HISS predicts that CHfMo₃N₃ (No. 99) (on the lattice of Ti3HfCN3) has a D(E) averaged from about 0.2 eV below to about 0.2 eV above E_F of 0.442 states/eV per atom.
MACE-MPA-0 (machine-learned potential) gives ordered Cd₀.₄Zn₀.₆S₀.₄Se₀.₆ (No. 44) (-2.25% uniaxial strain along [010], other dimensions held) an energy difference ΔE with respect to the unstrained lattice of 3.537 meV atom⁻¹ and a uniaxial stress (+ tensile, − compressive) of -2.092 GPa.
BEEF-vdW predicts that the Ba-Sc-Hg-Al compound BaScHg₂Al₂ (No. 164) has an atomic volume of 25.9 Å3/atom.
PBEsol predicts that ordered ZnS₀.₂Se₀.₈ (No. 160) (remark: doubtful) has a relative permittivity ε_r (electronic contribution, averaged over directions) of 7.164 and a n_avg (long-wavelength limit, mean over directions) of 2.677.